Compound, Symmetry, Case, Method, Remark, Result
tetragonal LaCoSi3, #107, r2SCAN structure, LAK + Boltzmann transport with a constant mean free path, not checked against measurements, "transverse orbital magnetoresistance Δρ/ρ at Bλ = 100 T nm (averaged over three axes) 0.73 %; transverse orbital magnetoresistance Δρ/ρ at Bλ = 1000 T nm (averaged over three axes) 30 %; longitudinal orbital MR (three-axis average, field × mean free path = 100 T nm) 0.33 %; longitudinal orbital MR (three-axis average, field × mean free path = 1000 T nm) 11 %"
"H + MoCl5 → HCl + MoCl4 (abstraction, gas phase)", -, -, PW6B95-D3(BJ)//ωB97X-D3(BJ), the same calculation in ωB97M-V missed its lab check on activation energies, 298 K activation enthalpy for the triplet channel measured from the separated-reactant asymptote -6.9 kJ mol⁻¹
Σ11 (995)/(-3 -3 13)[1-10] asymmetric tilt grain boundary in fcc Cu, -, -, PBEsol + Landauer transport, the same calculation in r2SCAN missed its lab check; may depend on the cell's size; the boundary changed form in its last relaxation, areal resistance 0.155 fΩ m²; 1 − T̄ (T̄ = mean electron transmission probability) 15.0 %; Landauer conductance per unit area 0.9649 ×10¹⁵ S/m²
gaseous RhMeF2, -, name: difluoro(methyl)rhodium, binary-encounter-Bethe (BEB) theory on Hartree-Fock orbitals with an ωB97M-V threshold, not checked against measurements; Hartree-Fock's electronic state may differ from DFT's, total cross section for ionization by electron impact at 100 eV 9.02 Å²; total cross section for ionization by electron impact at 200 eV 7.98 Å²; total cross section for ionization by electron impact at 500 eV 5.13 Å²; total cross section for ionization by electron impact at 1000 eV 3.23 Å²
gas-phase reaction Ta(NEtMe)5 → Ta(NHMe)(NEtMe)4 + C2H4, -, -, r²SCAN-D4//PBE0-D3(BJ), not checked against measurements, one-step enthalpy of the transition state relative to the reactants at 298 K 254.3 kJ mol⁻¹
amorphous SiO2 with 4.1 OH per nm², -, "reaction [C2H3O2]* + Ru(acac)3 → acac* + [C2H3O2]Ru(acac)2 (Ru(acac)3 = tris(acetylacetonato)ruthenium) at a full inhibitor layer of acetic acid (bound by AcOH + OH* → C2H3O2* + H2O; 3.4 per nm²), 1.45 nm² cell", optB88-vdW//r²SCAN+rVV10, "not checked against measurements; from a constrained structure, not a true saddle; one patch of a glass that a learned potential made; the slab has a lower form", transition-state energy relative to the separated reactants 0.71 eV
*SiClCH3 → *CH3 + *SiCl on the Si-terminated (111) facet of NiSi2, -, -, optB88-vdW//rev-vdW-DF2, the same calculation in rev-vdW-DF2 missed its lab check, forward activation barrier from the adsorbed reactant 1.37 eV
the aqueous equilibrium [AsO2(OH)2]⁻ + C2H5NO2 + H2O ⇌ [As(C2H4NO2)(OH)5]⁻, -, "ligand, in any protonation state: glycinate", r²SCAN-D4/SMD//B3LYP-D4 with 12 explicit outer waters, "not checked against measurements, and ωB97M-V/SMD's mean absolute error on binding constants is 1.8 log units", decimal logarithm of the equilibrium constant K at 25 °C -10.7